Calculated properties

optB88-vdW//rev-vdW-DF2 predicts that CH₃CO(ads) → CH₃(ads) + CO(ads) on Mo(111) (remark: not checked against measurements) has a ΔrE for separately adsorbed species of -0.30 eV. optB88-vdW//rev-vdW-DF2 predicts that the reaction N(CH3)2* + O* → CH3NCH2* + OH* on Ru(0001) (remark: not checked against measurements) has a ΔrE for separately adsorbed species of 0.40 eV.